First-principles data

According to HSE06, PdAg (No. 59) has a calculated E_gap of 0.00 eV. At the r2SCAN level, Pd3InCu2 (No. 164) shows a ρ0 × λ (∥ c) of 12.69 10⁻¹⁶ Ω m². At the r2SCAN+D3(BJ)-ATM level, Na2LiRhH6 (No. 225) shows a volume of 9.1 Å³ per atom. At the PET-OMat-S (machine-learned potential) level, Hf2ZrAgN (No. 123) shows an arithmetic mean of the Voigt and Reuss shear moduli of 76.56 GPa, a Young's modulus (Voigt–Reuss–Hill average) of 197.3 GPa, a stiffness matrix element C11 of 280.1 GPa, a stiffness matrix element C12 of 103.9 GPa, a stiffness matrix element C13 of 90.26 GPa and a stiffness matrix element C33 of 273.2 GPa.